Computed values

MgZn₃GeO₆ [R3m] / GGA-PBE (remark: doubtful: the gap is so narrow that the bands may be inverted) / conduction-band effective mass: 0.14 m_0
Hf2Sn2Se3S5 [Cm], +3% shear strain between [010] and [100] / SevenNet-l3i5+D3(BJ) (machine-learned potential) / energy difference ΔE with respect to the unstrained lattice: 2.081 meV atom⁻¹ / σ_shear: 0.949 GPa
intermetallic HgZn [P4/mmm] / LDA (remark: without LO-TO splitting) / highest Γ-point phonon frequency: 107 cm-1
In₃PSb₂ [I4/mmm], uniaxial [001] strain of +0.8% / GGA-PBE / unit cell dimension a: 4.205 Å / unit cell dimension c: 18.11 Å / crystal density: 6.419 g/cm^3 / avg. NN distance rNN: 2.846 Å / minimum first-shell coordination distance d_min of P: 2.703 Å / distance from P to its farthest first-shell neighbor: 2.973 Å